{"compound": "monoclinic ordered ZnIn₀.₅Al₁.₅O₄", "space_group": "Cm, no. 8", "method": "MACE-MPA-0 (machine-learned potential)", "K_0 [GPa]": 114}
{"compound": "tetragonal NaLaTi₂O₆ (sodium lanthanum titanate)", "space_group": "P4/mmm, no. 123", "method": "GGA-PBEsol", "K_0 [GPa]": 192}
{"compound": "wurtzite aluminium phosphide", "observed": "AlP (F-43m): bulk modulus 95 GPa", "method": "r²SCAN", "K_0 [GPa]": 91}
{"compound": "PbSnSSe", "space_group": "R3m", "method": "PET-OMAD-S (machine-learned potential)", "K_0 [GPa]": 52}